Computed values

Q: What does PET-MAD-S 1.6 (machine-learned potential) give for NaCuHgGeS4 (C2, no. 5)?
A: The energy of mixing from Na2HgGeS4 and Cu2HgGeS4 in the I-42m structure is 18.31 meV/atom.